Computed values

trigonal ZrP2O6F2 (P-3m1, no. 164) by HSE06+D3(BJ) (remark: doubtful) → hole mass (harmonic mean over directions) 2.113 m_e
monoclinic C5FeO5 (C2/c, no. 15), (001) plane strained biaxially by -1% by HSE06+D3 (remark: doubtful) → hole mass (harmonic mean over directions) 6.517 m_e
monoclinic C2H5F6N2Bi (P2_1/c, no. 14) by PBEsol+D3(BJ) → electron effective mass 1.96 electron masses
triclinic C13H16Ru (P-1, no. 2), at 4 GPa by r²SCAN0 → computed band gap 5.1 eV
trigonal YFeI (P-3m1, no. 164), keeping the YGaI lattice by LDA → density of states within about 0.2 eV of the Fermi level 0.424 states/eV per atom, spin polarisation near the Fermi level -53.28 %, largest spin moment on one atom 1.374 μB
triclinic CH8N4O4S (P-1, no. 2) by vdW-DF2 (remark: doubtful) → electron effective mass 7.03 electron masses
delafossite ScCuO2 (R-3m), +4.5% biaxial strain in the (11-20) plane, other dimensions held by HSE06 (remark: doubtful) → hole mass (harmonic mean over directions) 3.344 m_e
TcCuF6 (R-3) by r²SCAN+rVV10 (remark: doubtful: the average over energy may be far from the value at the Fermi level itself, and can even change the other way) → density of states within about 0.2 eV of the Fermi level 1.488 states/eV per atom
stannite Cu2ZnGeS4 (I-42m, no. 121) by PBEsol → computed smallest direct gap 0.385 eV; vs lab value: band gap = 2.25 eV (stannite, 300 K, direct)
hexagonal MnGa2Al6 (P-62m, no. 189), [0001] axis strained uniaxially by -1% by r²SCAN → mean transverse strain 0.195 %
monoclinic BaFe2P4O14 (C2/c, no. 15) by PBEsol (remark: not the ground state) → magnetic moment 0.5 μB per atom
monoclinic Sb4Se2S3 (C2/c, no. 15) by PET-OMAD-S+D3(BJ) (machine-learned potential) → volume 27 Å³ per atom